Calculated properties

Within RPBE, a hydrogen interstitial in CuAl (space group C2/m) (cell with β = 125°) (remark: not checked against measurements) is found to have a formation energy relative to that of H's most stable site (extreme Cu-rich limit, where a native defect costs no energy) of 0.00 eV, a formation energy relative to that of H's most stable site (extreme Al-rich limit, where a native defect costs no energy) of 0.21 eV and a formation energy relative to that of H's most stable site (chemical potentials midway between their two extremes) of 0.01 eV.